DFT results

When an I atom (bonded to 3 Rh of the surface; one of 2 alike) of reacted SiH2I2 (split into SiH (on Rh), H (on Rh) and 2 × I (on Rh)) on adsorbate-free Rh (111) facet (coverage 1.01 per nm²) is calculated with r²SCAN+rVV10 (remark: other products may be lower), the shortest I–Rh_surf bond distance is 2.64 Å, the longest I–Rh bond length to the surface is 2.68 Å and the height along the surface normal, measured from the adsorbate-free slab's topmost heavy atom is 2.2 Å.